Compound	Case	Theory	Remark	Result
NiSi(001) [Pnma]/HfO2(100) [Pca21] interface	-	r2SCAN+rVV10	this method failed a lab check: work of separation	work of separation (WoS) 1.62 J m⁻²
ZnTe0.25Se0.75/MgSe interface on InP(001)	-	HSE06 with spin–orbit coupling	-	conduction-band offset (MgSe minus ZnTe0.25Se0.75) 0.400 eV; valence-band offset (ZnTe0.25Se0.75 minus MgSe) 1.299 eV; computed E_g(ZnTe0.25Se0.75) 1.824 eV; computed E_g(MgSe) 3.524 eV
Im-3m Mo(110) on Pbca ZnAs(010)	-	r2SCAN+rVV10	-	closest atomic contact across the interface 2.57 Å; interface dipole barrier 0.14 eV
H as an interstitial at the interface of TiN(111) on Si(111)	0.65×10¹⁴ per cm²	r2SCAN	another sort of site lies lower; the contact is strongly strained; an idealized interface; this method failed its lab check	ΔE_seg (bulk Si → interface) -2.29 eV; energy of segregation to the interface from within TiN -3.19 eV
Hf2Si deposited on Si(111), with Mo segregation	-	r2SCAN with HSE06 band edges	this method failed its lab check	Schottky barrier to the conduction band 0.47 eV; Schottky barrier to the valence band 0.65 eV
a-ZrO2–largely disordered BeTi interface, interfacial oxygen 7 nm⁻²	-	r2SCAN	a learned potential made the glass	vacuum work function of the separated metal slab 4.052 eV
Ti2Cu3 deposited on Si(100)	-	r2SCAN	-	areal energy density of the interface -0.29 J m⁻²
amorphous Hf0.6Al0.4O1.31N0.33 on 4H-SiC	-	dielectric-dependent PBE0	a learned potential made the glass	computed energy gap of the insulator 5.065 eV
BaO(110)–Rh(111) interface	-	r2SCAN+rVV10 with HSE06 band edges	-	Schottky barrier to the conduction band 1.21 eV
a-Al2O3–V3Mo interface	-	r2SCAN with HSE06 band edges	a learned potential made the glass; doubtful	Schottky barrier to the valence band 4.452 eV
KI(100) [Fm-3m]/Ag2SO4(111) [Fddd]	-	r2SCAN+rVV10 with HSE06 band edges	-	valence-band offset (KI minus Ag2SO4) 0.29 eV; conduction-band offset (KI minus Ag2SO4) 1.84 eV
CoGa3 deposited on SiGe(100)	-	r2SCAN	-	areal energy density of the interface 0.80 J m⁻²
ZnTe/InP0.3125As0.6875 interface on GaSb(110)	-	HSE06 with spin–orbit coupling	this method failed a lab check: barrier for electrons	conduction-band offset (InP0.3125As0.6875 minus ZnTe) -1.496 eV
RhO2 on Si(110)	-	r2SCAN	-	areal energy density of the interface -7.36 J m⁻²
Al(111) on NiGe(210) (MnP structure)	-	r2SCAN+rVV10	-	interface distance d_int 1.74 Å
β-gallia-structured Ga2O3(100)–Ca(111) interface	-	r2SCAN+rVV10	-	interface distance d_int 1.07 Å
V2O5(001)–Pt(001) interface	-	r2SCAN+rVV10 with HSE06 band edges	-	Schottky barrier to the conduction band 0.54 eV
Im-3m Fe(100) on I-42d AgGaS2(101)	-	r2SCAN+rVV10	this method failed a lab check: work of separation	work of separation (WoS) 2.11 J m⁻²
Fm-3m Ag(110) on C2/m ZnV2O6(001)	-	r2SCAN+rVV10	-	closest atomic contact across the interface 2.34 Å; interface dipole barrier -0.47 eV
a-HfO2–crystalline IrMo interface, interfacial oxygen 4.5 nm⁻²	-	r2SCAN with HSE06 band edges	a learned potential made the glass; doubtful	Schottky barrier to the valence band 3.114 eV
V2AlC(0001) [P63/mmc]/Zr2N2S(0001) [P63/mmc] interface	-	r2SCAN+rVV10	this method failed a lab check: work of separation	work of separation (WoS) 3.99 J m⁻²
R-3m Sb(0001) on P21 HfZrO4(001) [ferroelectric hafnia (100)]	-	r2SCAN+rVV10	-	closest atomic contact across the interface 3.08 Å; interface dipole barrier -0.48 eV
Ga0.0625In0.9375Sb/Ga0.25In0.75Sb interface on Ga0.25In0.75Sb(001)	-	HSE06 with spin–orbit coupling	-	conduction-band offset (Ga0.25In0.75Sb minus Ga0.0625In0.9375Sb) -0.051 eV; valence-band offset (Ga0.0625In0.9375Sb minus Ga0.25In0.75Sb) 0.046 eV; computed E_g(Ga0.0625In0.9375Sb) 0.082 eV; computed E_g(Ga0.25In0.75Sb) 0.077 eV
tetragonal zirconia-structured ZrO2(001)–CuAu(101) interface	-	r2SCAN+rVV10 with HSE06 band edges	-	Schottky barrier to the conduction band 1.34 eV